Calculations on Ge at the Sb position (Ge_Sb) in SbNbS4 (P-6m2, No. 187) (11.1% Ge) with optB86b-vdW yield a density of states within about 0.4 eV of the Fermi level of 0.589 states/eV per atom.
Calculations on F substituting for N in Ti4C3N (Pm-3m) (1 in 4) with r²SCAN yield a substitution energy of -1.1 eV.